Calculated properties

SevenNet-0 (machine-learned potential) predicts that HgMnCu4Ge2Te8 (Amm2) has a modulus of rigidity (Hill average) of 11.38 GPa, an aggregate Young's modulus Y (VRH) of 31.72 GPa, a highest Gamma-point phonon wavenumber of the calculated cell of 183.3 1/cm, a ΔH_mix relative to Cu2HgGeTe4 (I-42m) and Cu2MnGeTe4 (I-42m) of 0.038 meV per atom, a ν_VRH of 0.394 and a polycrystalline longitudinal elastic wave velocity v_l of 3.290 km s⁻¹.
As measured, undoped ZnP2 (black modification (type 2), P21/c) has a band gap of 1.6 eV (single crystal, 2 K, from D exciton series, E perpendicular to c). PBEsol predicts that an Al atom occupying a Zn lattice site (site 1 of 2) in β-ZnP2 (P2_1/c) (1 in 8) has a calculated largest gap near E_F of 0.604 eV and a calculated energy gap between occupied and unoccupied states of 0.000 eV.
LDA gives a neutral S vacancy (site 1 of 8) in NbZrHf2S8 (Pm) (24-atom cell) a N(E) within ~0.4 eV of E_F of 0.370 states/eV per atom.
r2SCAN predicts that Ni3MnMg2 (P6_3/mmc) has a formation energy per atom of -0.20 eV/atom.
r2SCAN gives a neutral As vacancy in PtAs (P-3m1) (36-atom cell) a N(E) within ~0.4 eV of E_F of 0.395 states/eV per atom.
PBEsol gives the (010) surface of RbSb (P21/c) (10.7 Å film) an EA of 2.87 eV.
HSE06+D3(BJ) gives a sheet of BiSbSe3 (Pmn21) (2 layers) an electron band mass of 0.19 m_0.
MS-B86bl gives neutral antisite Cu on the Pt sublattice in CuPd6Pt (P4/mmm) (32-atom cell) a N(E) within ~0.4 eV of E_F of 1.335 states/eV per atom.
DD-RSH-CAM predicts that Zn7MgO8 (Cm) has a calculated largest gap near E_F of 4.064 eV and a calculated energy gap between occupied and unoccupied states of 4.064 eV.
HISS+SOC gives MgBa2AsSb(100) surface (Cmc2_1) (9.5 Å film) an ionization potential of 3.88 eV.
r2SCAN gives Fe5Mn3 (R-3m) (remark: not the ground state; doubtful) a N(E) within ~0.4 eV of E_F of 1.530 states/eV per atom.
r2SCAN+SOC predicts that Rh5VTi6(010) surface (Cmmm) (6.4 Å film) (remark: doubtful) has a N(E) within ~0.2 eV of E_F of 0.862 states/eV per atom.
DD-RSH-CAM predicts that a neutral H interstitial in BaZrSiO5 (C2/c) (32-atom cell) has a calculated largest gap near E_F of 5.261 eV, a calculated energy gap between occupied and unoccupied states of 5.261 eV and a total spin magnetic moment of the cell of 1 μ_B.
vdW-DF-cx gives the (11-20) surface of SrCoGe2 (R-3m) (6.0 Å film) a N(E) within ~0.2 eV of E_F of 0.814 states/eV per atom.
PET-MAD-S 1.6 (machine-learned potential) predicts that Mg substituting for Ag in Pt6AgSn (P4/mmm) (1 in 4) has a substitutional energy of -2.37 eV.
r2SCAN predicts that Au4Ni (I4/m) has a lattice parameter a of 6.420 Å, a unit-cell edge length c of 3.928 Å, a density of 17.37 g/cm3, an average distance from each atom to its closest neighbor of 2.796 Å and a minimum interatomic distance of 2.796 Å.
HSE06 predicts that V4NiPd2 (Cmmm) has a volume of 13.4 Å³/atom.
r2SCAN+SOC predicts that neutral antisite Pd on the Au sublattice in AuPd4 (Immm) (35-atom cell) has a N(E) within ~0.4 eV of E_F of 1.514 states/eV per atom.
HSE12s gives the (001) surface of V4W5 (C2/m) (6.5 Å film) a N(E) within ~0.2 eV of E_F of 0.690 states/eV per atom.
PBEsol+DMFT gives Co2YGe2 (P4/nmm) a long-time d-shell moment in the paramagnet (maximum over sites) of 0.183 μ_B, a max. d-shell μ_inst of 1.425 μ_B and an effective mass enhancement of 1.289.
r2SCAN gives an As atom occupying a N lattice site (6-fold site) in TaLaN2O (Fmm2) (1 in 16) a lattice parameter a of 7.922 Å, a cell length b of 8.400 Å, a unit-cell edge length c of 8.268 Å, an average distance from the dopant site to its 2 nearest neighbors of 2.397 Å and a per-atom volume change ΔV/V_0 of 3.986 %.
HSE06 predicts that O substituting for S (site 3 of 3) in Cu2ZnSnS4 (Pmn21) (1 in 16) has a substitutional energy of -0.42 eV.
r2SCAN gives SnCo2Ti(110) surface (P4/mmm) (6.5 Å film) a calculated VBM–CBM gap of 0.00 eV.
r2SCAN gives FeScSi(100) surface (P4/nmm) (5.8 Å film) an electron work function of 4.13 eV.
r2SCAN predicts that a Ge atom occupying a Ga lattice site (site 2 of 2) in Ga2Zn3CdAg2S8 (P1) (1 in 4) has a substitutional energy of 2.30 eV.
r2SCAN+SOC gives neutral antisite La on the Pd sublattice in PdLa2As2 (P6_3/mmc) (30-atom cell, from the pure elements) (remark: doubtful: it includes the strain energy of another functional's geometry) an E_form of 2.54 eV.
vdW-DF gives Re substituting for Mg in wurtzite MgSe (P63mc) (1 in 36) (remark: doubtful: the run may have ended in a false, metastable or unconverged electronic or spin state) a total spin magnetic moment of the cell of 1 μ_B and a highest spin magnetic moment among all atomic sites of 0.686 μ_B.
r2SCAN gives AlAuNiZr(10-10) surface (P-3m1) (14.7 Å film) an electron work function of 3.81 eV.
AM05 predicts that an As atom occupying an O lattice site (next to 1 Fe) in FeNaK2O3 (Cmme) (1 in 12) has a calculated largest gap near E_F of 0.333 eV and a calculated energy gap between occupied and unoccupied states of 0.333 eV.
r2SCAN predicts that Pt substituting for Ru in LaRu2Ga2 (I4/mmm) (1 in 10) has a substitutional energy of -1.92 eV.
r2SCAN gives Zn3AuSr(100) surface (I4mm) (4.3 Å film) an average distance from each atom to its closest neighbor of 2.648 Å, a distance between the top and bottom atomic planes of the slab of 2.572 Å and a minimum interatomic distance of 2.523 Å.
r2SCAN+D3(BJ) gives AgPt8 (I4/mmm) a N(E) within ~0.4 eV of E_F of 1.007 states/eV per atom.